Q: What does r2SCAN+rVV10 give for the (201) surface of InAs2Te [P4/mmm] (remark: perhaps lowered by a distortion)?
A: The specific surface energy is 0.1 J m⁻².

Q: What does DFT (r2SCAN) give for the (10-13) surface of SrLaAl [P63/mmc] (remark: perhaps lowered by a distortion)?
A: The specific surface energy is 0.7 J m⁻².